crystal & symmetry & theory & remark & formation enthalpy [eV per atom] \\
\hline
LuScSi2O7 & No. 5 & PBE & doubtful: it includes the strain energy of another functional's geometry & -3.2 \\